{"compound": "HfN/GaN/HfN stack in short circuit ((0001)-oriented wurtzite film, Hf-terminated (111) electrodes)", "system": "single-domain model, film thickness of 8 cation planes, HfN (rock salt) epitaxially strained to the film", "method": "r²SCAN+rVV10", "remark": "not checked against measurements; an interface reacted; a band edge is near the Fermi level in r2SCAN+rVV10, so carriers may spill into the film", "out-of-plane electric field in the film (negative if it opposes the polarization) [MV/cm]": -6.9}
{"compound": "wurtzite AlN with 8.33% Ca and 8.33% Ti on the cation sublattice", "system": "(0001) layer biaxially strained by -2%, one quasi-random Al40Ca4Ti4N48 structure, one polar domain", "method": "r²SCAN+rVV10", "remark": "not checked against measurements", "elastic constant C11 [GPa]": 365, "elastic constant C12 [GPa]": 162, "elastic constant C13 [GPa]": 122, "elastic constant C33 [GPa]": 347, "elastic constant C44 [GPa]": 92}